Formula	Symmetry	Case	Theory	Remark	Average nearest-neighbor distance [Å]	Slab thickness d between the centres of the outermost atoms [Å]	Closest atom–atom distance [Å]
VCr3B3C	Amm2, No. 38	(010) surface, 5.9 Å film	GGA-PBEsol	doubtful	1.891	4.475	1.612
IrO2	P42/mnm, No. 136	(001) surface, 9.5 Å film	GGA-PBEsol	-	1.923	7.922	1.887